Computed values

r²SCAN run on Al5Co [P-3m1, #164], lead incorporated on the aluminum sublattice (site 2 of 3), 1 in 20 (remark: doubtful) finished: ΔE_sub = 2.34 eV
optB88-vdW run on Pd3HfTe7Se [P3m1, #156], sulfur incorporated on the tellurium sublattice (site 2 of 7), 1 in 21 finished: density of states N(E) averaged over approximately E_F ± 0.4 eV = 0.439 states/eV per atom
WC run on Cs2IBr3 [Cm, #8] (remark: doubtful: it includes the strain energy of another functional's geometry) finished: excess enthalpy over a mechanical mixture of C2/m CsBr2 and C2/m CsI2 = -24.32 meV/atom
r²SCAN run on NiIr4 [R-3m, #166], (10-11) surface plane, 7.0 Å film finished: surface energy γ = 2.98 J m⁻²
BEEF-vdW run on Fe2O3 [R-3c, #167] finished: density of states N(E) averaged over approximately E_F ± 0.2 eV = 0.750 states/eV per atom, spin polarisation of the electronic states near the Fermi level = -99.91 %, max. atomic spin moment m_s = 0.934 μB [lab value: Fe2O3 (α, R-3c): ordered moment 4.9 μB (for Fe, 4.2 K)]
GGA-PBEsol run on AlGaP2 [P21/m, #11], (001) surface plane, 12.9 Å film finished: EA = 4.00 eV
r²SCAN run on IrSc6O12 [R-3, #148], neutral scandium monovacancy, 38-atom cell finished: average outward movement of the atoms coordinating the defect site = 0.178 Å, max. displacement of host atoms = 0.382 Å
r²SCAN run on Ga7P6As [R3, #146], neutral gallium monovacancy (site 2 of 3), 28-atom cell, from the pure elements finished: formation enthalpy = 4.69 eV
GGA-PBEsol run on NiInF6 [R-3, #148] finished: density of states N(E) averaged over approximately E_F ± 0.2 eV = 0.468 states/eV per atom, spin polarisation of the electronic states near the Fermi level = 99.99 %, max. atomic spin moment m_s = 0.795 μB
r²SCAN+D3(BJ) run on Zr4NbPd3 [P4/mmm], (110) surface, 4.8 Å film finished: work function = 3.83 eV
GGA-PBEsol run on SnZnCu2Se4 [I-42m, #121], iridium incorporated on the copper sublattice, 1 in 8 (remark: doubtful: the moment doesn't fit the electron count, so bands are partly filled on this k-mesh) finished: net spin magnetization integrated over the cell = 0.518 μB, max. atomic spin moment m_s = 0.190 μB
r²SCAN run on Zn2Ag3La [P63/mmc, #194], zirconium incorporated on the lanthanum sublattice, 1 in 6 finished: density of states N(E) averaged over approximately E_F ± 0.4 eV = 0.444 states/eV per atom
r²SCAN run on MgLa4Cu [P4/mmm], (110) surface, 10.4 Å film finished: density of states N(E) averaged over approximately E_F ± 0.2 eV = 1.307 states/eV per atom
TM run on Hf8C2N3 [C2/m] finished: density of states N(E) averaged over approximately E_F ± 0.4 eV = 0.430 states/eV per atom
LDA run on Pb2Pd, (100)-oriented slab, about 14 Å thick, with Ge for the outermost Pb finished: work function = 4.56 eV
PBEsol+SOC run on MgCd2S2Se [Imm2], Sb substituting for Se, 1 in 5 finished: net spin magnetization integrated over the cell = 0.986 μB, max. atomic spin moment m_s = 0.210 μB, largest absolute orbital contribution to an atom's magnetic moment = 0.078 μB
HSE06 run on ZnVSrF6 [P312, #149], (11-20) surface plane, 8.1 Å film finished: IP = 4.95 eV
GGA-PBEsol run on ZnMgTe2 [Pna21, #33], (100) surface plane, 11.4 Å film finished: IP = 5.55 eV
r²SCAN+rVV10 run on AgCu2PS4 [Pmn21], Pt substituting for Cu, 1 in 8 finished: net spin magnetization integrated over the cell = 1 μB, max. atomic spin moment m_s = 0.349 μB
MACE-MPA-0 (machine-learned potential) run on Ag6La5Sr [Cmmm, #65] finished: volume per atom = 28.4 Å³/atom
MVS run on AgS2 [Fmmm, #69], ultrathin sheet, 3 layers finished: work function = 5.67 eV
AM05 run on Al5RuTi [P4/mmm, #123], cobalt incorporated on the ruthenium sublattice, 1 in 4 finished: density of states N(E) averaged over approximately E_F ± 0.4 eV = 0.437 states/eV per atom
BEEF-vdW run on Cu3SbSe4 [Pmn21, #31], neutral antimony monovacancy, 32-atom cell finished: density of states N(E) averaged over approximately E_F ± 0.4 eV = 0.613 states/eV per atom
HSE06 run on Zn3BeTe3S [R3m, #160] finished: m_h* (harmonic average over directions) = 0.350 m₀, excess enthalpy over a mechanical mixture of P-43m BeZn3Te4 and P-43m BeZn3S4 = 49.39 meV/atom